Calculated properties

tetragonal CaPbSn<sub>2</sub>O<sub>6</sub> in P4/mmm, tetragonal
functional: DFT (PBE)
remark: doubtful
reciprocal of the direction-averaged inverse hole effective mass: 1.869 m_e

rhombohedral Mg<sub>6</sub>WSO<sub>12</sub> in R-3, rhombohedral
functional: DFT (PBEsol)
remark: doubtful
reciprocal of the direction-averaged inverse hole effective mass: 5.029 m_e